Computed values

ZnIr₂S₄ (space group No. 12), (101) slab by r2SCAN (remark: perhaps lowered by a distortion) => γ_surf 0.45 J/m^2
NaTe₂ (space group No. 140), (211) slab by r2SCAN => γ_surf 0.10 J/m^2
silicon dichloride (space group No. 62), (101) slab by r2SCAN+rVV10 => γ_surf 0.09 J/m^2
CaAl₂SiN₄ (space group No. 152), (0001) slab by r2SCAN => γ_surf 2.07 J/m^2